DFT results

PBEsol predicts that neutral V_F in FrSrF3 [#221] (35-atom simulation cell) has a total spin magnetic moment of the cell of 1 μ_B and a largest atomic spin magnetic moment of 0.025 μ_B.
HSE12s predicts that S_O (next to 1 Nb) in Li2TaNbO6 [#25] (1 in every 18 substituted) has a computed maximum gap around the Fermi energy of 2.520 eV and a computed electronic gap between occupied and empty levels of 2.520 eV.
LDA predicts that Hf_Zr in cubic Laves phase ZrMo2 (1 in every 8 substituted) (remark: doubtful: it includes the strain energy of another functional's geometry) has a ΔE_sub of -0.07 eV.
N12-SX predicts that stannite-type Ag2ZnSnS4 has a computed maximum gap around the Fermi energy of 1.386 eV and a computed electronic gap between occupied and empty levels of 1.386 eV.
OFR2 predicts that Rh3IrGe4 [#6] has a D(E) averaged from about 0.4 eV below to about 0.4 eV above EF of 0.477 states/eV per atom.
r2SCAN-L predicts that Pd_Rh (site 4 of 4) in W2Rh9Zn [#123] (5.56% Pd doping) has a D(E) averaged from about 0.4 eV below to about 0.4 eV above EF of 0.774 states/eV per atom.
PET-MAD-S 1.6 (machine-learned potential) predicts that AgRa2ReS6 [Fm-3m] has a B0 of 55 GPa.
PBEsol gives P substituting for S (site 1 of 3) in a sheet of ZrSnTeS3 (1 in 18) (remark: doubtful) an E_vac − EF of 5.75 eV.
HSE06 predicts that Mg6AuZn [I4/mmm] (remark: doubtful: it includes the strain energy of another functional's geometry) has an E_form of -0.17 eV per atom.
HSE06 predicts that the (100) surface of SrZn2Ge2 [P4/nmm] (8.7 Å film) has an E_vac − EF of 3.80 eV.
WC gives the (001) surface of BaAuBiSe3 [P21/m] (9.1 Å film) an E_vac − E_CBM of 3.91 eV.
PBEsol predicts that MnPt3Cu [Cmcm] (remark: not the ground state) has a volume per atom of 13.8 Å^3/atom.
HSE06 gives Sc4Co2Cu [#166] a computed E_gap of 0.00 eV.
LDA gives the (100) surface of ScRhAu2 [I4/mmm] (7.8 Å film) an E_vac − EF of 4.66 eV.
r2SCAN+D3(BJ)+SOC predicts that Ca3La4 [#139] has a computed E_gap of 0.00 eV.
PBEsol gives the (100) facet of BeCdSe2 [#33] (16.8 Å thick) an E_vac − E_VBM of 5.86 eV.
PBEsol predicts that a neutral Tl vacancy in CaTl2Br4 [P-1] (35-atom cell, from the pure elements) has an E_f of 2.18 eV.
optPBE-vdW gives neutral P_Nb in NbRhP [#62] (24-atom simulation cell) a D(E) averaged from about 0.4 eV below to about 0.4 eV above EF of 0.526 states/eV per atom.
PBEsol predicts that Y2Ga3ScN6 [C2] has a mh* (harmonic average over directions) of 0.422 m_0.
vdW-DF-C09 predicts that L21 MnCo2Al has a D(E) averaged from about 0.4 eV below to about 0.4 eV above EF of 0.719 states/eV per atom, a spin polarisation of the electronic states near the Fermi level of 70.33 % and a largest atomic spin magnetic moment of 2.484 μ_B.
HSE06 gives neutral V_Ba (site 2 of 2) in Ba2In2O5 [#15] (36-atom simulation cell, with respect to the elemental phases) (remark: doubtful: it includes the strain energy of another functional's geometry) an E_f of 8.93 eV.
r2SCAN predicts that Ti_W in wolframite-type MgWO4 [#13] (1 in every 8 substituted) has an a-axis lattice constant of 4.677 Å, a lattice constant b of 5.691 Å, a c of 4.945 Å, an average distance from the dopant site to its 6 nearest neighbors of 1.985 Å and a relative change in volume per atom of 0.361 %.
PBEsol predicts that Pt_Ag in AgP3O8 [#12] (1 in every 4 substituted) (remark: doubtful: two programs disagree under PBEsol) has a largest atomic spin magnetic moment of 0.509 μ_B.
HSE06 gives ZnSnPSb [#9] a mh* (harmonic average over directions) of 0.128 m_0.